| crystal | case | theory | remark | result |
|---|---|---|---|---|
| Mo((CH3)3CNH)((CH3)3CN)(NH) adsorbed on Mo/N-terminated β-Mo2N(001) | - | RPBE//rev-vdW-DF2 | the same calculation in rev-vdW-DF2 missed its lab check | formation energy (against Mo(s), CH4(g), NH3(g) and H2(g)) 6.77 eV |
| F on O's site in amorphous In-Zn oxide (In:Zn = 1:5) | at an O site originally bonded to Zn at 1.98 Å, In at 2.09 Å, In at 2.10 Å, Fermi level at the conduction band minimum, against ½F2 and ½O2 | HSE06 | a learned potential made the glass; not checked against measurements; one site in one model; in a larger cell the conduction band may take its electrons; includes a lasting rearrangement of the glass | formation energy (charge -1) -0.60 eV |
| PF$_2$ adsorbate on Mo(110) | - | rev-vdW-DF2 | this method missed its lab check | formation energy (against HF(g), PH3(g) and H2(g)) -2.69 eV |
| Ta(CH$_3$)$_2$(ads) on TaSi$_2$(10$\bar{1}$2) with Si termination | - | rev-vdW-DF2 | this method missed its lab check | formation energy (against Ta(s), CH4(g) and H2(g)) 1.01 eV |
| N_O in amorphous In-Ga-Zn-O (In:Ga:Zn = 3:1:1) | n-type limit (E$_F$ at the CBM), chemical potentials set by ½N$_2$ and ½O$_2$, original first shell of the O site: Zn at 1.92 Å, In at 2.06 and 2.08 Å | HSE06 | a learned potential made the glass; not checked against measurements, and a related check on crystals missed; one site in one model | formation energy (charge +1) 5.26 eV; formation energy (charge -1) 3.96 eV |
| substitutional Cl on the O site in amorphous In-Zn-O (In:Zn = 1:3) | O site, pre-defect bonds 1.92/2.15 Å to Zn and 2.17/2.43 Å to In, E$_F$ = E$_C$, vs. ½Cl$_2$ and ½O$_2$ | r2SCAN | a learned potential made the glass; not checked against measurements; one site in one model | formation energy (charge +1) 1.29 eV |
| substitutional N on the O site in amorphous In-Zn-O (In:Zn = 1:1) | n-type limit (E$_F$ at the CBM), chemical potentials set by ½N$_2$ and ½O$_2$, original first shell of the O site: Zn at 1.96 Å, In at 2.02 and 2.14 Å | HSE06 (relaxed in HSE06) | a learned potential made the glass; not checked against measurements, and a related check on crystals missed; one site in one model | formation energy (charge +1) 5.08 eV |
| O-site N dopant in a-InGaZnO$_4$ | at an O site originally bonded to Ga at 1.92 Å, Zn at 2.00 Å, Ga at 2.11 Å, In at 2.25 Å, Fermi level at the conduction band minimum, against ½N2 and ½O2 | HISS | a learned potential made the glass; not checked against measurements, and a related check on crystals missed; one site in one model | formation energy (charge +1) 6.31 eV; formation energy (charge -1) 3.46 eV |
| interstitial molecular N$_2$ in amorphous In-Ga-Zn-O with In:Ga:Zn of 1:4:1 | cavity-adjacent position occupied in the 0 charge state by molecular N$_2$, both N atoms uncoordinated by metal, ε$_F$ at the CBM, chemical potential taken from N$_2$ gas | DD-PBE0 | a learned potential made the glass; not checked against measurements; without dispersion; one site in one model | formation energy (charge 0) 1.96 eV |
| CH3C(CH3)N adsorbed on Ni/Si-terminated NiSi(010) (axes b < a < c) | - | rev-vdW-DF2 | this method missed its lab check | formation energy (against CH4(g), NH3(g) and H2(g)) 1.55 eV |
| substitutional N on the O site in amorphous In-Ga-O (In:Ga = 3:1) | oxygen position formerly bound to four indium atoms at 2.15, 2.16, 2.17 and 2.21 Å, Fermi level at the bottom of the conduction band, relative to half a molecule each of N$_2$ and O$_2$ | HISS | a learned potential made the glass; not checked against measurements, and a related check on crystals missed; a single hole may be bound too weakly; one site in one model | formation energy (charge 0) 5.26 eV |
| atomic O adsorbed on Ru(10-15) precovered with 14.8 O per nm² | 1.35 nm² cell | RPBE//rev-vdW-DF2 | the same calculation in rev-vdW-DF2 missed its lab check on clean surfaces; the layer rearranges into a higher form than its reference, and a lower one may exist; the search may have missed a lower arrangement of the layer | formation energy (against H2O(g) and H2(g)) 2.46 eV; change in adsorption energy from the clean surface (positive if weaker) 2.92 eV |